We ran GGA-PBEsol on the (112̄0) surface of Ag₃Al₄ [No. 166] (4.4 Å film) (remark: doubtful: the cells may differ in a second way, such as a distortion that only some of them made, so their differences needn't come from the stated change) and found that its surface energy σ is 1.1 J/m^2.
When neutral W(Hf) in Hf₂WIrO₈ [No. 65] (24-atom cell, from the pure elements) is calculated with GGA-PBEsol, the defect formation energy is 5.1 eV.
We ran r²SCAN on the (1 0 0) surface of NaMg₂AlS₄ [No. 121] (6.0 Å film) and found that its electron affinity χ is 3.4 eV.
We ran PBEsol+U on Pb₂UCoO₆ [No. 225] and found that its maximum spin magnetic moment on a single atom is 2.591 Bohr magnetons.